Crystal, Symmetry, Theory, Remark, Energy relative to the P-4m2 order with 67% unlike pairs [meV/atom]
Li₂CuS₂, I-4, PBE+D3(BJ), doubtful: it includes the strain energy of another functional's geometry, 34.36